Relaxed structures from a DFT study of the reaction SiCl4 → SiCl3* + Cl* (dissociative adsorption) on bare wurtzite ZnO(10-10)

They can include metastable forms, forms that only their symmetry keeps from distorting, and reference structures, such as a clean host or a free molecule. Many lattices were held, and may come from another functional. Learned potentials proposed many of the starting structures, and made any amorphous part.

A slab (4 Cl, 64 O, 1 Si and 64 Zn atoms), relaxed in r2SCAN+rVV10 with the first 64 atoms held:
133
Lattice="12.9027 0 0 0 10.3924 0 0 0 27.5" pbc="T T F"
O 1.611 1.972 6
O 4.837 1.972 6
O 8.062 1.972 6
O 11.288 1.972 6
O 1.611 7.168 6
O 4.837 7.168 6
O 8.062 7.168 6
O 11.288 7.168 6
Zn 1.607 0.163 6.344
Zn 4.833 0.163 6.344
Zn 8.059 0.163 6.344
Zn 11.284 0.163 6.344
Zn 1.607 5.359 6.344
Zn 4.833 5.359 6.344
Zn 8.059 5.359 6.344
Zn 11.284 5.359 6.344
Zn 3.224 2.578 6.815
Zn 6.45 2.578 6.815
Zn 9.675 2.578 6.815
Zn 12.901 2.578 6.815
Zn 3.224 7.774 6.815
Zn 6.45 7.774 6.815
Zn 9.675 7.774 6.815
Zn 12.901 7.774 6.815
O 3.22 4.541 6.964
O 6.446 4.541 6.964
O 9.671 4.541 6.964
O 12.897 4.541 6.964
O 3.22 9.737 6.964
O 6.446 9.737 6.964
O 9.671 9.737 6.964
O 12.897 9.737 6.964
O 0.003 1.941 8.765
O 3.228 1.941 8.765
O 6.454 1.941 8.765
O 9.68 1.941 8.765
O 0.003 7.137 8.765
O 3.228 7.137 8.765
O 6.454 7.137 8.765
O 9.68 7.137 8.765
Zn -0.001 5.179 8.878
Zn 3.225 5.179 8.878
Zn 6.45 5.179 8.878
Zn 9.676 5.179 8.878
Zn -0.001 10.376 8.878
Zn 3.225 10.376 8.878
Zn 6.45 10.376 8.878
Zn 9.676 10.376 8.878
Zn 1.616 2.556 9.675
Zn 4.841 2.556 9.675
Zn 8.067 2.556 9.675
Zn 11.293 2.556 9.675
Zn 1.616 7.752 9.675
Zn 4.841 7.752 9.675
Zn 8.067 7.752 9.675
Zn 11.293 7.752 9.675
O 1.612 4.53 9.758
O 4.838 4.53 9.758
O 8.064 4.53 9.758
O 11.289 4.53 9.758
O 1.612 9.726 9.758
O 4.838 9.726 9.758
O 8.064 9.726 9.758
O 11.289 9.726 9.758
O 1.632 7.127 11.544
O 11.28 7.137 11.545
O 1.604 1.928 11.572
O 4.835 1.925 11.564
O 8.067 1.928 11.559
O 11.282 1.945 11.552
Zn 1.624 5.154 11.642
Zn 4.83 5.167 11.646
Zn 8.045 5.186 11.632
Zn 11.312 5.168 11.637
O 4.826 7.147 11.593
O 8.091 7.164 11.598
Zn 1.634 10.346 11.639
Zn 8.068 10.343 11.64
Zn 11.274 10.377 11.608
Zn 4.842 10.335 11.652
Zn 6.449 2.58 12.442
Zn 9.678 2.633 12.416
Zn 0.009 7.798 12.404
Zn 3.221 2.572 12.46
Zn 12.887 2.555 12.476
O 0.009 4.506 12.523
O 9.671 4.59 12.538
Zn 3.191 7.75 12.539
Zn 9.725 7.744 12.534
Zn 6.451 7.776 12.473
O 12.874 9.77 12.536
O 3.231 4.535 12.567
O 6.451 4.544 12.556
O 3.23 9.717 12.558
O 6.467 9.74 12.574
O 9.702 9.719 12.569
O 0.002 7.154 14.207
O 9.703 1.95 14.286
Zn 9.624 0.006 14.399
O 3.211 1.892 14.365
O 6.457 1.936 14.361
O 12.83 1.897 14.401
Zn 0.046 5.193 14.435
O 6.474 7.145 14.403
Zn 0.089 10.33 14.413
Zn 3.214 5.165 14.525
Zn 6.448 5.165 14.512
Zn 9.657 5.205 14.469
O 3.157 7.137 14.463
O 9.762 7.217 14.496
Zn 3.222 10.299 14.518
Zn 6.459 10.36 14.526
Zn 1.582 2.693 14.985
Zn 4.818 2.736 14.969
Zn 8.084 2.749 14.959
Zn 4.811 7.911 15.013
Zn 11.262 2.807 15.1
Zn 8.079 7.958 15.05
O 1.601 4.507 15.299
O 4.839 4.548 15.323
O 8.076 4.563 15.316
O 11.3 4.654 15.263
Zn 1.498 7.803 15.333
O 1.605 9.693 15.3
O 4.857 9.734 15.336
Zn 11.426 7.495 15.415
O 8.106 9.79 15.355
O 11.285 9.808 15.571
Cl 12.893 7.205 17.144
Si 11.209 10.265 17.12
Cl 10.319 1.758 17.292
Cl 0.093 0.173 17.998
Cl 10.03 9.011 18.184

A slab (4 Cl, 64 O, 1 Si and 64 Zn atoms), relaxed in r2SCAN+rVV10 with the first 64 atoms held:
133
Lattice="12.9027 0 0 0 10.3924 0 0 0 27.5" pbc="T T F"
O 1.611 1.972 6
O 4.837 1.972 6
O 8.062 1.972 6
O 11.288 1.972 6
O 1.611 7.168 6
O 4.837 7.168 6
O 8.062 7.168 6
O 11.288 7.168 6
Zn 1.607 0.163 6.344
Zn 4.833 0.163 6.344
Zn 8.059 0.163 6.344
Zn 11.284 0.163 6.344
Zn 1.607 5.359 6.344
Zn 4.833 5.359 6.344
Zn 8.059 5.359 6.344
Zn 11.284 5.359 6.344
Zn 3.224 2.578 6.815
Zn 6.45 2.578 6.815
Zn 9.675 2.578 6.815
Zn 12.901 2.578 6.815
Zn 3.224 7.774 6.815
Zn 6.45 7.774 6.815
Zn 9.675 7.774 6.815
Zn 12.901 7.774 6.815
O 3.22 4.541 6.964
O 6.446 4.541 6.964
O 9.671 4.541 6.964
O 12.897 4.541 6.964
O 3.22 9.737 6.964
O 6.446 9.737 6.964
O 9.671 9.737 6.964
O 12.897 9.737 6.964
O 0.003 1.941 8.765
O 3.228 1.941 8.765
O 6.454 1.941 8.765
O 9.68 1.941 8.765
O 0.003 7.137 8.765
O 3.228 7.137 8.765
O 6.454 7.137 8.765
O 9.68 7.137 8.765
Zn -0.001 5.179 8.878
Zn 3.225 5.179 8.878
Zn 6.45 5.179 8.878
Zn 9.676 5.179 8.878
Zn -0.001 10.376 8.878
Zn 3.225 10.376 8.878
Zn 6.45 10.376 8.878
Zn 9.676 10.376 8.878
Zn 1.616 2.556 9.675
Zn 4.841 2.556 9.675
Zn 8.067 2.556 9.675
Zn 11.293 2.556 9.675
Zn 1.616 7.752 9.675
Zn 4.841 7.752 9.675
Zn 8.067 7.752 9.675
Zn 11.293 7.752 9.675
O 1.612 4.53 9.758
O 4.838 4.53 9.758
O 8.064 4.53 9.758
O 11.289 4.53 9.758
O 1.612 9.726 9.758
O 4.838 9.726 9.758
O 8.064 9.726 9.758
O 11.289 9.726 9.758
O 1.636 1.917 11.545
O 11.286 1.926 11.537
O 8.083 1.935 11.591
O 4.819 1.955 11.594
Zn 4.844 5.146 11.649
Zn 1.656 5.186 11.615
Zn 8.037 5.18 11.616
Zn 11.275 5.178 11.615
O 4.841 7.131 11.569
O 11.292 7.15 11.565
O 1.599 7.163 11.582
O 8.081 7.157 11.569
Zn 1.622 10.34 11.649
Zn 4.842 10.369 11.648
Zn 8.073 10.352 11.643
Zn 11.316 10.361 11.624
Zn 0.015 2.584 12.41
O 0.01 4.551 12.445
Zn 9.72 2.538 12.505
Zn 3.185 2.573 12.54
Zn 6.453 2.584 12.465
O 9.66 4.499 12.464
Zn 3.227 7.78 12.468
Zn 6.455 7.773 12.462
Zn 9.704 7.802 12.479
Zn 12.877 7.774 12.518
O 3.233 4.541 12.557
O 6.462 4.549 12.574
O 3.235 9.744 12.576
O 6.463 9.738 12.564
O 12.892 9.736 12.588
O 9.712 9.777 12.6
O 12.841 1.994 14.246
Zn 0.153 5.071 14.328
Zn 9.513 5.064 14.331
O 9.624 7.083 14.312
Zn 0.057 0.072 14.446
O 6.443 1.933 14.385
O 0.003 7.107 14.4
O 3.218 7.126 14.379
O 6.464 7.144 14.387
Zn 9.695 0.054 14.464
O 3.129 1.964 14.469
O 9.802 2.027 14.484
Zn 3.238 5.139 14.516
Zn 6.447 5.167 14.532
Zn 3.227 10.389 14.527
Zn 6.464 10.356 14.514
Zn 4.796 2.729 15.011
Zn 8.075 2.683 15.034
Zn 1.599 7.94 15.014
Zn 4.829 7.949 14.986
Zn 8.09 7.972 14.992
O 11.276 4.81 15.168
Zn 11.413 2.858 15.34
O 1.64 4.533 15.312
O 4.85 4.547 15.347
Zn 11.257 6.831 15.321
O 1.593 9.762 15.309
O 4.847 9.764 15.334
O 8.124 9.794 15.323
Zn 1.474 2.647 15.356
O 8.043 4.51 15.37
O 11.323 9.847 15.542
Si 11.234 9.609 17.113
Cl 12.784 2.4 17.165
Cl 10.422 7.647 17.392
Cl 9.934 0.424 18.073
Cl 0.077 9.443 18.098

A slab (4 Cl, 64 O, 1 Si and 64 Zn atoms), relaxed in r2SCAN+rVV10 with the first 64 atoms held:
133
Lattice="12.9027 0 0 0 10.3924 0 0 0 27.5" pbc="T T F"
O 1.611 1.972 6
O 4.837 1.972 6
O 8.062 1.972 6
O 11.288 1.972 6
O 1.611 7.168 6
O 4.837 7.168 6
O 8.062 7.168 6
O 11.288 7.168 6
Zn 1.607 0.163 6.344
Zn 4.833 0.163 6.344
Zn 8.059 0.163 6.344
Zn 11.284 0.163 6.344
Zn 1.607 5.359 6.344
Zn 4.833 5.359 6.344
Zn 8.059 5.359 6.344
Zn 11.284 5.359 6.344
Zn 3.224 2.578 6.815
Zn 6.45 2.578 6.815
Zn 9.676 2.578 6.815
Zn 12.901 2.578 6.815
Zn 3.224 7.774 6.815
Zn 6.45 7.774 6.815
Zn 9.676 7.774 6.815
Zn 12.901 7.774 6.815
O 3.22 4.541 6.964
O 6.446 4.541 6.964
O 9.672 4.541 6.964
O 12.897 4.541 6.964
O 3.22 9.737 6.964
O 6.446 9.737 6.964
O 9.672 9.737 6.964
O 12.897 9.737 6.964
O 0.003 1.941 8.765
O 3.228 1.941 8.765
O 6.454 1.941 8.765
O 9.68 1.941 8.765
O 0.003 7.137 8.765
O 3.228 7.137 8.765
O 6.454 7.137 8.765
O 9.68 7.137 8.765
Zn -0.001 5.179 8.878
Zn 3.225 5.179 8.878
Zn 6.45 5.179 8.878
Zn 9.676 5.179 8.878
Zn -0.001 10.376 8.878
Zn 3.225 10.376 8.878
Zn 6.45 10.376 8.878
Zn 9.676 10.376 8.878
Zn 1.616 2.556 9.675
Zn 4.841 2.556 9.675
Zn 8.067 2.556 9.675
Zn 11.293 2.556 9.675
Zn 1.616 7.752 9.675
Zn 4.841 7.752 9.675
Zn 8.067 7.752 9.675
Zn 11.293 7.752 9.675
O 1.612 4.53 9.758
O 4.838 4.53 9.758
O 8.064 4.53 9.758
O 11.289 4.53 9.758
O 1.612 9.726 9.758
O 4.838 9.726 9.758
O 8.064 9.726 9.758
O 11.289 9.726 9.758
O 11.28 1.929 11.545
O 1.615 1.919 11.569
O 4.837 1.933 11.565
O 8.064 1.922 11.558
Zn 1.639 5.174 11.626
Zn 4.828 5.164 11.65
Zn 8.036 5.199 11.618
Zn 11.308 5.186 11.623
O 1.619 7.142 11.551
O 4.827 7.143 11.595
O 8.105 7.174 11.606
O 11.28 7.151 11.554
Zn 1.631 10.335 11.645
Zn 4.839 10.341 11.649
Zn 8.073 10.335 11.646
Zn 11.271 10.359 11.616
Zn 6.453 2.582 12.447
Zn 9.68 2.608 12.413
Zn 12.889 2.529 12.46
Zn 3.222 2.58 12.462
O 0.012 4.484 12.464
O 9.667 4.569 12.497
Zn 3.19 7.745 12.545
Zn 6.456 7.775 12.476
Zn 12.9 7.808 12.45
O 3.225 4.544 12.582
O 6.454 4.549 12.562
Zn 9.738 7.761 12.571
O 3.233 9.711 12.553
O 6.462 9.738 12.566
O 9.7 9.737 12.601
O 12.873 9.78 12.561
O 0.022 7.08 14.22
O 9.723 2.016 14.31
Zn 0.16 5.116 14.329
Zn 9.649 0.05 14.438
O 3.237 1.88 14.361
O 6.45 1.928 14.361
O 12.82 1.975 14.404
Zn 9.564 5.161 14.383
O 6.491 7.155 14.411
Zn 0.039 10.376 14.443
Zn 6.45 5.178 14.519
O 3.142 7.148 14.477
O 9.754 7.165 14.507
Zn 3.225 10.284 14.511
Zn 6.447 10.348 14.515
Zn 3.214 5.18 14.554
Zn 1.617 2.647 15.005
Zn 4.826 2.745 14.979
Zn 8.067 2.717 14.988
Zn 4.813 7.898 15.016
Zn 11.269 2.897 15.141
Zn 8.112 7.979 15.057
O 11.305 4.794 15.205
O 1.622 4.465 15.335
O 8.06 4.536 15.342
O 4.843 4.556 15.333
Zn 1.451 7.841 15.325
O 1.586 9.726 15.278
O 4.853 9.723 15.338
O 8.103 9.813 15.341
Zn 11.424 6.9 15.488
O 11.286 10.07 15.588
Si 11.245 0.056 17.139
Cl 12.867 7.25 17.192
Cl 10.43 1.996 17.354
Cl 0.147 0.265 18.011
Cl 10.025 9.245 18.209
